* ordered ZrGa₁.₅Al₁.₅ [I-4m2, #119], +1.6% biaxial strain in the (001) plane: DFT (PBEsol) calculated band gap 0.00 eV
* LiScAuSn [F-43m, #216]: DFT (PBEsol) atomic volume 18.1 Å^3/atom
* ordered SnS₀.₅Se₀.₅ [Pmm2, #25], -1% uniaxial strain along [010]: r²SCAN+rVV10 strain energy 1.217 meV/atom, longitudinal stress in uniaxial tension (+) or compression (−) -1.488 GPa
* EuSrO2 [P2/m]: r2SCAN meta-GGA density of electronic states g(E) within roughly 0.4 eV on either side of the Fermi level 0.432 states/eV per atom, spin polarization ratio near the Fermi energy 81.14 %, highest spin moment of any atom 6.657 Bohr magnetons
* BiTaO₄ [Cmc2₁, #36], +1.5% uniaxial strain along [100]: DFT (PBE) orientationally averaged effective hole mass (harmonic average) 1.372 mₑ, strain energy 3.058 meV/atom, longitudinal stress in uniaxial tension (+) or compression (−) 4.569 GPa
* PbTiO₃ [Pm-3m, #221], on the lattice of PbZrO3: r2SCAN meta-GGA (remark: doubtful) m_e* 0.83 mₑ
* Fe6PtNi [P4/mmm]: WC density of electronic states g(E) within roughly 0.2 eV on either side of the Fermi level 0.921 states/eV per atom, spin polarization ratio near the Fermi energy -59.28 %, highest spin moment of any atom 2.741 Bohr magnetons
* Ba2PbWO6 [I4/m]: DFT (PBEsol) (remark: without LO-TO splitting) highest optical phonon frequency at Γ 785 cm^-1
* OsSnO [Pmn2₁, #31]: DFT (PBEsol) (remark: doubtful) c 6.335 Å
* RbMg₄ScAs₄ [P2/m, #10]: DFT-LDA orientationally averaged effective hole mass (harmonic average) 0.201 mₑ
* Cr₂AlB₂ MAB phase: DFT (PBEsol) formation energy per atom -0.51 eV/atom
* CdHgZnTe₃ [P3m1, #156], -3.6% biaxial strain in the (0001) plane, other dimensions held: DFT (PBEsol) (remark: without LO-TO splitting) highest optical phonon frequency at Γ 197 cm^-1
* ordered InP₀.₅Sb₀.₅ [P3m1, #156], +0.5% uniaxial strain along [0001]: B3LYP (remark: doubtful: the k-mesh, or the interpolation on it, may be too coarse) calculated smallest valence-to-conduction band gap at the same k-point 0.531 eV
* MgPb₃ [Pm-3m, #221], on the lattice of MgIn3: DFT (PBE) (remark: doubtful) minimum optical phonon frequency ω_min at the Γ point (imaginary modes negative) -141.7 cm^-1
* wurtzite SnC [P63mc]: PBE0 calculated smallest valence-to-conduction band gap at the same k-point 2.297 eV
* Cu₃Au₃Sn₂ [P-6m2, #187], +0.8% biaxial strain in the (10-10) plane: MACE-MPA-0 (machine-learned potential) atomic volume 17.5 Å^3/atom